compound & space group & system & functional & result \\
\hline
La2Pt3Al4Sn & P-4m2 & 119Sn Mössbauer spectrum & DFT-r2SCAN & Sn isomer shift relative to CaSnO$_{3}$ or SnO$_{2}$ 1.77 mm/s; Sn quadrupole splitting 1.52 mm/s; EFG V$_{zz}$ (Sn) -18.3 ×10²¹ V/m²; Sn quadrupolar asymmetry parameter η$_{Q}$ 0.00 \\
SnGaSe & #166 & 119Sn Mössbauer resonance & r2SCAN+rVV10 & Sn isomer shift relative to CaSnO$_{3}$ or SnO$_{2}$ 1.91 mm/s; Sn quadrupole splitting -0.05 mm/s \\
Ti2Ni2Sn & P4/mbm & 119Sn Mössbauer spectrum & DFT-r2SCAN & Sn isomer shift relative to CaSnO$_{3}$ or SnO$_{2}$ 1.46 mm/s; Sn quadrupole splitting -0.97 mm/s; EFG V$_{zz}$ (Sn) 11.7 ×10²¹ V/m²; Sn quadrupolar asymmetry parameter η$_{Q}$ 0.00 \\
SnIn$_{2}$Mg$_{2}$ & #15 & 119Sn Mössbauer resonance & DFT-r2SCAN & Sn isomer shift relative to CaSnO$_{3}$ or SnO$_{2}$ 2.34 mm/s; Sn quadrupole splitting -0.80 mm/s; EFG V$_{zz}$ (Sn) 9.70 ×10²¹ V/m²; Sn quadrupolar asymmetry parameter η$_{Q}$ 0.05 \\
α-PbO2-type tin dioxide & #60 & 119Sn Mössbauer resonance & DFT-r2SCAN & Sn isomer shift relative to CaSnO$_{3}$ or SnO$_{2}$ 0.05 mm/s; Sn quadrupole splitting 0.24 mm/s; EFG V$_{zz}$ (Sn) -2.74 ×10²¹ V/m²; Sn quadrupolar asymmetry parameter η$_{Q}$ 0.66 \\
SnMg$_{5}$Br$_{12}$ & #12 & 119Sn Mössbauer resonance & r2SCAN+rVV10 & Sn isomer shift relative to CaSnO$_{3}$ or SnO$_{2}$ 4.29 mm/s; Sn quadrupole splitting -0.16 mm/s; EFG V$_{zz}$ (Sn) 1.93 ×10²¹ V/m²; Sn quadrupolar asymmetry parameter η$_{Q}$ 0.01 \\
pyrochlore gadolinium stannate & - & 119Sn Mössbauer resonance & DFT-r2SCAN & Sn isomer shift relative to CaSnO$_{3}$ or SnO$_{2}$ 0.12 mm/s; Sn quadrupole splitting -0.70 mm/s; EFG V$_{zz}$ (Sn) 8.43 ×10²¹ V/m²; Sn quadrupolar asymmetry parameter η$_{Q}$ 0.00 \\
SnRu$_{2}$Sc$_{8}$ & #44 & 119Sn Mössbauer resonance & DFT-r2SCAN & Sn isomer shift relative to CaSnO$_{3}$ or SnO$_{2}$ 1.75 mm/s; Sn quadrupole splitting 0.31 mm/s; EFG V$_{zz}$ (Sn) -3.55 ×10²¹ V/m²; Sn quadrupolar asymmetry parameter η$_{Q}$ 0.57 \\
SnAsSe4 & C2/m & 119Sn Mössbauer spectrum & r2SCAN+rVV10 & Sn isomer shift relative to CaSnO$_{3}$ or SnO$_{2}$ 1.37 mm/s; Sn quadrupole splitting -0.23 mm/s; EFG V$_{zz}$ (Sn) 2.76 ×10²¹ V/m²; Sn quadrupolar asymmetry parameter η$_{Q}$ 0.14 \\
SnMgY$_{2}$ & #123 & 119Sn Mössbauer resonance & DFT-r2SCAN & Sn isomer shift relative to CaSnO$_{3}$ or SnO$_{2}$ 1.73 mm/s; Sn quadrupole splitting 0.94 mm/s; EFG V$_{zz}$ (Sn) -11.3 ×10²¹ V/m²; Sn quadrupolar asymmetry parameter η$_{Q}$ 0.00 \\
SnGaRu$_{2}$ & #225 & 119Sn Mössbauer resonance & DFT-r2SCAN & Sn isomer shift relative to CaSnO$_{3}$ or SnO$_{2}$ 1.22 mm/s; Sn quadrupole splitting 0.00 mm/s \\
Sn$_{2}$ScY$_{3}$ & #72 & 119Sn Mössbauer resonance & DFT-r2SCAN & Sn isomer shift relative to CaSnO$_{3}$ or SnO$_{2}$ 1.72 mm/s; Sn quadrupole splitting -0.23 mm/s; EFG V$_{zz}$ (Sn) 2.70 ×10²¹ V/m²; Sn quadrupolar asymmetry parameter η$_{Q}$ 0.22 \\